Simulation summary

compound & case & theory & remark & stable charge with the Fermi level at the VBM of amorphous InGaZnO4 [e] & stable charge with the Fermi level at the CBM of amorphous InGaZnO4 [e] \\
\hline
V_O–2H complex near the a-SiO$_2$/a-InGaZnO$_4$ interface in model 2 & 0.4 Å from interface 1 on the amorphous SiO$_2$ side & HSE06 & one site in one model; shallow levels aren't counted; the passivant doesn't stay bonded at the defect; includes a wider rearrangement of the stack; its depth differs with its charge & 4 & 2 \\
an O vacancy with added NH near the interface of amorphous Al2O3 on amorphous InGaZnO4 & 0.4 Å into the amorphous Al2O3 from interface 2 & TASK & one site in one model; shallow levels aren't counted; the passivant doesn't stay bonded at the defect; includes a wider rearrangement of the stack; a charge that is stable in HSE06 wasn't tried in r2SCAN & 4 & 0.00 \\